* reaction Ru(chd)(CO)3* → Ru(chd)(CO)2* + CO* on Al-terminated RuAl(100) precovered with 14.9 Al per nm², 1.61 nm² cell, chd: 1,3-cyclohexadiene: rev-vdW-DF2 (remark: the saddle has no imaginary mode on a rigid slab; the layer is metastable) Ru–C distance in the transition state, breaking bond 2.50 Å, q_Bader(ads) at the TS -4.39 e, ZPE(TS) − ZPE(reactant state) -0.07 eV
* reaction Ru(chd)(CO)3* → Ru(chd)(CO)2* + CO* on Ru(10-15) precovered with 1.2 chd per nm², 1.69 nm² cell, chd: 1,3-cyclohexadiene: rev-vdW-DF2 Ru–C distance in the transition state, breaking bond 2.48 Å, ν‡ (magnitude of the imaginary frequency, fixed slab) 171 1/cm, q_Bader(ads) at the TS -1.73 e, ZPE(TS) − ZPE(reactant state) 0.03 eV